Calculated properties

* WNi9Sn2 (P4/mmm): DFT-r2SCAN spectral width of the hyperbolic regime 0.00 eV, average interband contribution to Im(ε) in the 800–2500 nm range 54
* tetragonal Hf2N (No. 141): DFT-r2SCAN spectral width of the hyperbolic regime 0.00 eV, average interband contribution to Im(ε) in the 800–2500 nm range 27
* rhombohedral AuSn4As3 (No. 160): r2SCAN+rVV10 spectral width of the hyperbolic regime 0.16 eV, average interband contribution to Im(ε) in the 800–2500 nm range 15
* orthorhombic Ba2Ag3In2 (No. 63): DFT-r2SCAN spectral width of the hyperbolic regime 0.00 eV, average interband contribution to Im(ε) in the 800–2500 nm range 31
* tetragonal Cu2ZnAlSe4 (No. 121): DFT-r2SCAN spectral width of the hyperbolic regime 0.07 eV, average interband contribution to Im(ε) in the 800–2500 nm range 3.9
* tetragonal Ca2Pt4GeSi3 (No. 115): DFT-r2SCAN spectral width of the hyperbolic regime 0.17 eV, average interband contribution to Im(ε) in the 800–2500 nm range 42
* monoclinic Tl2Cu3Br8 (No. 12): r2SCAN+U+rVV10 spectral width of the hyperbolic regime 0.00 eV, average interband contribution to Im(ε) in the 800–2500 nm range 11
* orthorhombic YAg7Zn5 (No. 44): DFT-r2SCAN spectral width of the hyperbolic regime 0.00 eV, average interband contribution to Im(ε) in the 800–2500 nm range 57